- amorphous InGaZnO4, O atom (bonded to 2 In and 1 Ga; to 3 In and 1 Ga without the defect; 2.63 Å from the defect) at an O vacancy holding one H (charge +1; as H on metal; the missing O was bonded to 1 In, 2 Ga and 1 Zn; nearest metals Ga at 1.8 Å, Zn at 2.1 Å, In at 2.3 Å, Ga at 2.3 Å and Ga at 3.4 Å): r2SCAN (remark: not checked against measurements; a learned potential made the glass; without the cell's charged background, about 0.2 eV higher per unit of positive charge; with the core hole its sign may differ) O 1s binding energy shift in the initial-state approximation, relative to the O mean in the pristine film 0.03 eV, O 1s BE shift (initial state only, same atom, defective minus pristine) -0.31 eV